CrFeB8 [P2/m, #10]
functional: PBEsol
near-Fermi-level density of states (DOS, window half-width ≈ 0.4 eV): 0.246 states/eV per atom
excess enthalpy over a mechanical mixture of Pnnm FeB4 and Pnnm CrB4: -4.348 meV per atom

ordered Mg0.5Zn0.5O [P3m1, #156], point defect Cl_O (site 1 of 8), 1 in 24
functional: PBE
computed E_gap (HOMO-LUMO): 0.000 eV

ScGaO3 [R3c, #161]
functional: LDA
atomic volume: 10.3 Å³/atom

CaBeZnGe2 [P4/nmm, #129]
functional: PET-MAD-S 1.6 (machine-learned potential)
C44: 42.91 GPa